Calculated properties

[RPBE//rev-vdW-DF2] dissociation of adsorbed Si2H6 into SiH3SiH2* and H* on Si-terminated WSi2(112) (tetragonal phase) bearing 4.8 CH3 per nm², simulation cell of 1.24 nm² in the surface plane (remark: the reactant is unbound in this method, so this means little): activation energy from the adsorbed reactant = 1.42 eV
[rev-vdW-DF2] elementary step IrF6* → IrF5* + F* over Al/Ir-terminated IrAl(110) with 3.9 Al adatoms per nm², simulation cell of 1.02 nm² in the surface plane (remark: this method missed its lab check on clean surfaces' barriers; an adsorbed state may be short-lived; it may split as it lands; only an estimate, as no saddle converged; the top lies below the separated reactants or products): activation energy from the adsorbed reactant = -0.05 eV
[RPBE//rev-vdW-DF2] the reaction Ti(CH3)2Cp2* → Ti(CH3)2(Cp)* + (Cp)* on Si-terminated C54-TiSi2(111) precovered with 8.8 Cl per nm², 1.82 nm² cell (remark: the surface itself rearranges; the layer rearranges into a lower form than its reference; the barrier may be far too high, as the path may not begin at the reactant's lowest pose; counts from the reactant's rearranged layer; the top may be too high, as its layer is in a higher form than the reactant's; may include a further rebuilding of the surface; a lower path may have been missed; only an estimate, as no saddle converged; the reactant is unbound in this method, so this means little): activation energy from the adsorbed reactant = 2.43 eV
[optB88-vdW//rev-vdW-DF2] elementary step AlI3* → AlI2* + I* on the Al termination of Al3Ta(110) at 17.9 nm⁻² Ta precoverage, simulation cell of 1.4 nm² in the surface plane (remark: the same calculation in rev-vdW-DF2 missed its lab check on clean surfaces' barriers; an adsorbed state may be short-lived; it may split as it lands; further bonds break past the saddle): activation energy from the adsorbed reactant = 0.03 eV
[r2SCAN+rVV10//rev-vdW-DF2] the reaction N(CH3)2* → CH3NCH2* + H* on Al-terminated Ni2Al3(10-11) (remark: the same calculation in rev-vdW-DF2 missed its lab check; the barrier may be too low, as DFT didn't follow the whole path): activation energy from the adsorbed reactant = 1.13 eV
[optB88-vdW//rev-vdW-DF2] *Pt(PF3) → *Pt + *PF3 on Pt(111) (remark: the same calculation in rev-vdW-DF2 missed its lab check): activation energy from the adsorbed reactant = 0.57 eV
[r2SCAN+rVV10//rev-vdW-DF2] the reaction ScBr3* → ScBr2* + Br* on Al/Sc-terminated Al3Sc(111) precovered with 10.3 Sc per nm², 1.16 nm² cell (remark: the same calculation in rev-vdW-DF2 missed its lab check on clean surfaces' barriers; may include the slab's own magnetism; an adsorbed state may be short-lived; it may split as it lands): activation energy from the adsorbed reactant = 0.28 eV
[RPBE//rev-vdW-DF2] the reaction CN* → C* + N* on Rh(100): activation energy from the adsorbed reactant = 1.72 eV
[rev-vdW-DF2] the reaction Hf(NH)Br3* → Hf(HBr)NBr2* on Hf/N-terminated HfN(100) (remark: this method missed its lab check): activation energy from the adsorbed reactant = 3.26 eV
[RPBE//rev-vdW-DF2] the reaction SiHCl3* → SiCl3* + H* on Si-terminated tetragonal MoSi2(112) precovered with 5.6 I per nm², 1.24 nm² cell (remark: the surface itself rearranges; the barrier may be too high, as the path starts above the reactants' lowest state; the layer rearranges into a higher form than its reference, and a lower one may exist; the search may have missed a lower arrangement of the layer; the reactant is unbound in this method, so this means little): activation energy from the adsorbed reactant = 3.43 eV
[rev-vdW-DF2] elementary step TaF5* → TaF4* + F* on the Si-terminated (10-12) surface of TaSi2 at a preadsorbed Si coverage of 15.7 nm⁻², simulation cell of 1.53 nm² in the surface plane (remark: this method missed its lab check on clean surfaces' barriers; the surface itself rearranges; the layer rearranges into a lower form than its reference; an adsorbed state may be short-lived; the layer has a lower arrangement that the search missed; the layer is metastable): activation energy from the adsorbed reactant = 0.10 eV
[rev-vdW-DF2] reaction Ti(HN(CH3)2)(N(CH3)2)2Cp(NH)* → Ti(N(CH3)2)2Cp(NH)* + HN(CH3)2* on N/Ti-terminated TiN(100) (remark: this method missed its lab check; only an estimate, as no saddle converged): activation energy from the adsorbed reactant = 0.21 eV
[optB88-vdW//rev-vdW-DF2] reaction AlH3(N(CH3)3)* → AlH3* + N(CH3)3* on Al/Ni-terminated NiAl(110) precovered with 2.4 dmap per nm², 1.64 nm² cell, dmap: 1-dimethylamino-2-propoxide (remark: the same calculation in rev-vdW-DF2 missed its lab check on clean surfaces' barriers; the layer has a lower arrangement that the search missed; the barrier may be far too high, as the path may not begin at the reactant's lowest pose): activation energy from the adsorbed reactant = 0.98 eV
[rev-vdW-DF2] reaction Al(hfac)Cl2* → Al(hfac)Cl* + Cl* on Al/Cu-terminated η2-CuAl(001) (axes b < c < a), hfac: hexafluoroacetylacetonate (remark: this method missed its lab check): activation energy from the adsorbed reactant = 0.05 eV, energy of the activated complex relative to the reactant in the gas phase = -3.09 eV
[rev-vdW-DF2] the reaction Al(N(CH3)2)2(Cp)* → Al(N(CH3)2)2* + (Cp)* on Al/Rh-terminated RhAl(110) (remark: this method missed its lab check; an adsorbate's ring lies on the surface, and has nearly left its metal; an earlier saddle may be higher): activation energy from the adsorbed reactant = 0.08 eV
[r2SCAN+rVV10//rev-vdW-DF2] CHCHC* → CCHC* + H* on Si-terminated HfSi(210) (b < c < a) (remark: the same calculation in rev-vdW-DF2 missed its lab check): activation energy from the adsorbed reactant = 1.32 eV
[r2SCAN+rVV10//rev-vdW-DF2] the reaction CCCH2CH2C(O)O* → CCCH2CH2CO* + O* on Ir(100) (remark: the same calculation in rev-vdW-DF2 missed its lab check): activation energy from the adsorbed reactant = 0.36 eV
[RPBE//rev-vdW-DF2] C2H6* → C2H5* + H* step on Al-terminated D0₂₃-ZrAl3(110): activation energy from the adsorbed reactant = 1.53 eV, energy of the activated complex relative to the reactant in the gas phase = 1.61 eV
[r2SCAN+rVV10//rev-vdW-DF2] bond-breaking step N2O* → NO* + nitrogen adatom on ruthenium (0001) with a preadsorbed CH3 density of 5.9 nm⁻², simulation cell of 1.02 nm² in the surface plane (remark: the same calculation in rev-vdW-DF2 missed its lab check on clean surfaces' barriers): activation energy from the adsorbed reactant = 0.21 eV, Ea,rev (from separately adsorbed products) = 2.38 eV, energy of the activated complex relative to the reactant in the gas phase = -0.98 eV, change in transition-state energy from the clean surface, with both energies relative to the gas = 0.39 eV
[r2SCAN+rVV10//rev-vdW-DF2] Co/Si-terminated CoSi2(110): SiIOC(CH3)(CHC(CH3)(O))* -> SiOC(CH3)(CHC(CH3)(O))* + I* (remark: the same calculation in rev-vdW-DF2 missed its lab check; DFT didn't follow the whole path): activation energy from the adsorbed reactant = 0.41 eV
[RPBE//rev-vdW-DF2] the reaction C2H6* → C2H5* + H* on Al/Cu-terminated θ-CuAl2(101) (remark: the reactant is unbound in this method, so this means little): activation energy from the adsorbed reactant = 1.82 eV
[optB88-vdW//rev-vdW-DF2] reaction Ni(acac)2* → Ni(CH3C(O)CHC(CH2)O)(acac)* + H* on Ni/Si-terminated NiSi(111) precovered with 2.6 N(CH3)2 per nm², 1.54 nm² cell, acac: acetylacetonate (remark: the same calculation in rev-vdW-DF2 missed its lab check on clean surfaces' barriers; the layer rearranges into a higher form than its reference, and a lower one may exist; an adsorbed state may be short-lived; a lower path, on which other bonds change too, may exist; only an estimate, as no saddle converged): activation energy from the adsorbed reactant = 1.72 eV
[optB88-vdW//rev-vdW-DF2] dissociation of adsorbed SiCl4 into adsorbed SiCl3 and Cl on Co/Si-terminated CoSi(100) at a preadsorbed Si coverage of 13.7 nm⁻², simulation cell of 1.17 nm² in the surface plane (remark: the same calculation in rev-vdW-DF2 missed its lab check on clean surfaces' barriers; the saddle is mainly another motion than the bond's breaking): activation energy from the adsorbed reactant = 0.58 eV, energy of the activated complex relative to the reactant in the gas phase = 0.02 eV
[r2SCAN+rVV10//rev-vdW-DF2] Si3H8* → SiH3SiH2* + SiH3* on NbSi2(10-12) with Si termination and a CH3O precoverage of 7.8 per nm², simulation cell of 1.53 nm² in the surface plane (remark: the same calculation in rev-vdW-DF2 missed its lab check on clean surfaces' barriers; the surface itself rearranges; an adsorbed state may be short-lived; it may split as it lands; only an estimate, as no saddle converged): activation energy from the adsorbed reactant = 2.80 eV
[optB88-vdW//rev-vdW-DF2] surface reaction AlClF2_ads → AlClF_ads + F_ads on RuAl(110), Al/Ru termination (remark: the same calculation in rev-vdW-DF2 missed its lab check; the top lies below the separated reactants or products): activation energy from the adsorbed reactant = 0.52 eV, energy of the activated complex relative to the reactant in the gas phase = -1.51 eV
[rev-vdW-DF2] reaction Mo((CH3)3CN)2(CH3NCH2)(N(CH3)2)* → Mo((CH3)3CN)2(N(CH3)2)* + CH3NCH2* on Si-terminated Mo5Si3(110) (remark: this method missed its lab check; the barrier may be too low, as DFT didn't follow the whole path): activation energy from the adsorbed reactant = 0.22 eV
[RPBE//rev-vdW-DF2] SiBr2CH3* dissociation to CH3* and SiBr2* on the Si termination of ZrSi2(021) (c < a < b setting): activation energy from the adsorbed reactant = 1.70 eV
[r2SCAN+rVV10//rev-vdW-DF2] the reaction AlCl3* → AlCl2* + Cl* on Al/Co-terminated CoAl(110) precovered with 6.6 Cl per nm², 0.91 nm² cell (remark: the same calculation in rev-vdW-DF2 missed its lab check on clean surfaces' barriers; the energy of spin polarization is rev-vdW-DF2's; the layer rearranges into a higher form than its reference, and a lower one may exist; an adsorbed state may be short-lived; the saddle has no imaginary mode on a rigid slab; the slab's lower magnetic state isn't used): activation energy from the adsorbed reactant = 0.75 eV
[rev-vdW-DF2] SiH2I2* scission to SiH2I* + I* on Si-terminated Mo3Si (110) precovered by 5.9 I nm⁻², simulation cell of 1.35 nm² in the surface plane (remark: this method missed its lab check on clean surfaces' barriers; only an estimate, as no saddle converged): activation energy from the adsorbed reactant = 1.67 eV, Ea,rev (from separately adsorbed products) = 0.50 eV
[rev-vdW-DF2] H2O2(ads) → OOH(ads) + H(ads) on the Ni(111) surface (remark: this method missed its lab check; only an estimate, as no saddle converged; a reactant or product has no intact minimum; further bonds break past the saddle): activation energy from the adsorbed reactant = 0.48 eV, energy of the activated complex relative to the reactant in the gas phase = -0.08 eV
[rev-vdW-DF2] the reaction MoH2Cp2* → MoHCp2* + H* on Mo(110) precovered with 1.1 (Cp) per nm², 1.75 nm² cell (remark: this method missed its lab check on clean surfaces' barriers; an adsorbate's ring lies on the surface, and has nearly left its metal; it may split as it lands): activation energy from the adsorbed reactant = 0.13 eV
[optB88-vdW//rev-vdW-DF2] reaction SiHCl3* → SiHCl2* + Cl* on Ni-terminated δ-Ni2Si(100) (axes b < a < c) precovered with 5.7 Cl per nm², simulation cell of 1.05 nm² in the surface plane (remark: the same calculation in rev-vdW-DF2 missed its lab check on clean surfaces' barriers; the barrier may be too high, as the path starts above the reactants' lowest state): activation energy from the adsorbed reactant = 0.86 eV, energy of the activated complex relative to the reactant in the gas phase = -0.07 eV, change in transition-state energy from the clean surface, with both energies relative to the gas = 1.17 eV